First-principles data

1. FeS, gold substitutional on iron in a sheet, 5.56% Au doping: LDA near-Fermi-level density of states (DOS, window half-width ≈ 0.4 eV) 0.500 states/eV per atom
2. tetragonal CaMnSi (space group P4/nmm, No. 129), (100) facet, slab thickness = 9.8 Å: RPBE near-Fermi-level density of states (DOS, window half-width ≈ 0.2 eV) 0.780 states/eV per atom, spin polarization P close to the Fermi level -17.73 %, largest single-site spin moment (m_max) 2.672 Bohr magnetons
3. wurtzite AlP (space group P6₃mc, No. 186), (10-10) facet, slab thickness = 10.0 Å: r²SCAN nearest-neighbor distance averaged over all atoms 2.315 Å, vertical distance between the film's topmost and bottommost nuclei 8.161 Å, min. internuclear distance 2.243 Å
4. hexagonal CoCu (space group P-6m2, No. 187): PBEsol near-Fermi-level density of states (DOS, window half-width ≈ 0.2 eV) 1.052 states/eV per atom, mean Fermi speed 3.106 10⁵ m/s, spin polarization P close to the Fermi level -67.72 %, largest single-site spin moment (m_max) 1.618 Bohr magnetons